Formula; Space group; Case; Theory; Remark; Result; observed
dimagnesium silicate (Mg2SiO4); P-3m1; In_{Si} defect, 12.5% In; SOGGA11; -; "calculated widest gap near the Fermi level 4.868 eV; calculated gap between filled and empty levels 0.000 eV"; undoped Mg2SiO4 (forsterite, Pnma): band gap 8.8 eV (298 K, approximate value)
MnCu3Te4; P-43m; neutral V_{Mn} defect, 32-atom cell; r²SCAN; -; "density of states within about 0.4 eV of the Fermi level 0.625 states/eV per atom; spin polarisation near the Fermi level 14.25 %; net spin moment of the cell 9.429 μB; largest spin moment on one atom 3.924 μB"; -
Cs3TeO4F; P-43m; neutral V_{Te} defect, 36-atom cell; r2SCAN+rVV10; -; "calculated widest gap near the Fermi level 2.517 eV; calculated gap between filled and empty levels 2.517 eV"; -
B8 aluminum monophosphide; -; Ge_{P} defect, 1 in 24; GGA-PBEsol; -; substitution energy 1.62 eV; -
KInP2S7; C2; Ge_{P} defect, 1 in 6; SCAN+rVV10; doubtful: it includes the strain energy of another functional's geometry; substitution energy 1.19 eV; -
GeAs2Te4; R-3m; Rh_{Te} defect (3-fold site), 1 in 16; HSE06; -; "calculated widest gap near the Fermi level 0.334 eV; calculated gap between filled and empty levels 0.000 eV"; -
Ba2Au2Sn (010) surface; Immm; 12.8 Å film; r2SCAN+SOC; -; work function 3.23 eV; -
InSiTe3; P-31m; Cd_{Si} defect, 1 in 6; LDA; doubtful: it includes the strain energy of another functional's geometry; substitution energy 1.23 eV; -
In3Ga3Al2Sb8; Cm; Pb_{Ga} defect (site 1 of 3), 1 in 9; LDA; doubtful: it includes the strain energy of another functional's geometry; substitution energy 0.80 eV; -
GeSi3C3Sn; Amm2; -; optPBE-vdW; -; density of states within about 0.2 eV of the Fermi level 0.090 states/eV per atom; -
RbSmC2O6 (001) surface; C2/c; 6.7 Å film; HISS; -; net moment 0.50 μB/atom; -
Cs2LiSb; Cmcm; -; HSE06; -; calculated band gap 1.47 eV; -
baria (BaO); P63/mmc; (10-10) surface, 11.7 Å film; r²SCAN; -; surface energy 0.49 J/m2; -
Nb4SiBi2 (100) surface; I4/mcm; 10.5 Å film; r²SCAN; -; "mean distance to the nearest neighbour 2.656 Å; distance between the film's outermost nuclei 9.260 Å; shortest distance between two atoms 2.467 Å"; -
FeIr3; P4/mmm; Mo_{Ir} defect (site 1 of 2), 1 in 24; HSE06; doubtful: the cell isn't fully relaxed; "density of states within about 0.4 eV of the Fermi level 0.672 states/eV per atom; net spin moment of the cell 0.003 μB; largest spin moment on one atom 3.664 μB"; -
PtAs; P63/mmc; (10-10) surface, 6.7 Å film; HSE06; -; calculated band gap 0.00 eV; -